Within GGA-PBE, a ZrHf2C3(001) slab in Immm, #71 (thickness t = 14.9 Å) is found to have a work function φ of 3.63 eV.
Within r²SCAN, a MoW2NbSi8(010) slab in Cmmm, #65 (thickness t = 11.9 Å) is found to have a work function φ of 4.53 eV.
Within LDA, the (100) surface of PtPdGeSi in Pmn21 (7.1 Å film) is found to have a work function φ of 4.83 eV.
a CrW2NbP2(110) slab in P4mm, #99 (thickness t = 6.8 Å) was studied in r²SCAN (remark: doubtful), where its work function φ equals 4.69 eV.
The (100) surface of W2MoSi6 in C2/m (5.9 Å film) was studied in GGA-PBE, where its work function φ equals 4.92 eV.
An atomically thin sheet of ordered TiSnS3.5Se0.5 in Cm, #8 (2 layers thick) was studied in PBE+D3(BJ), where its work function φ equals 6.10 eV.
a B1 ScN(110) slab (thickness t = 7.9 Å) was studied in AM05, where its work function φ equals 2.68 eV.
a Sr2N(11-20) slab in R-3m, #166 (thickness t = 3.8 Å) was studied in GGA-PBEsol, where its work function φ equals 1.88 eV.